cubic cadmium polonide in Fm-3m
functional: r2SCAN+rVV10
formation energy: -0.22 eV/atom

cubic RhSbTe in P2_13
functional: optB86b-vdW
formation energy: -0.48 eV/atom